Calculated properties

According to r2SCAN+U, W$_3$VCs$_2$O$_{12}$ (space group R-3m) has a formation enthalpy of -2.3 eV/atom.
At the r2SCAN meta-GGA level, Rh$_2$NiFe$_5$ (space group I4/mmm) shows a formation enthalpy of -0.1 eV/atom.
According to r2SCAN meta-GGA, AgPd$_8$As$_2$ (space group C2/m) has a formation enthalpy of -0.3 eV/atom.
According to r2SCAN meta-GGA, Pd$_4$TiZrHfAs$_4$ (space group Pm) has a formation enthalpy of -0.8 eV/atom.
According to r2SCAN meta-GGA, PtTa$_2$Ti (space group P4$_2$/mmc) has a formation enthalpy of -0.6 eV/atom.
According to r2SCAN meta-GGA, Sc2InAl2 (space group P4/mbm) has a formation enthalpy of -0.4 eV/atom.
At the r2SCAN+rVV10 level, C$_9$H$_7$BrO$_2$ (space group P1) shows a formation enthalpy of -0.1 eV/atom.
At the r2SCAN meta-GGA level, Co$_3$As (space group Cmcm) shows a formation enthalpy of 0.0 eV/atom.
According to r2SCAN meta-GGA, SnInV$_6$ (space group Pm-3) has a formation enthalpy of -0.1 eV/atom.
According to r2SCAN+rVV10, Sr2ZnBiP (space group P21/m) has a formation enthalpy of -1.0 eV/atom.
At the r2SCAN+rVV10 level, ZrMnBa$_2$S$_5$ (space group Cmc2$_1$) shows a formation enthalpy of -2.0 eV/atom.
At the r2SCAN+rVV10 level, Fr2OsO3 (space group P63/mmc) shows a formation enthalpy of -1.4 eV/atom.